| formula | symmetry | functional | remark | highest zone-center phonon [cm-1] |
|---|---|---|---|---|
| HfIrCuAl | F-43m | PET-OMAD-S (machine-learned potential) | without LO-TO splitting | 260 |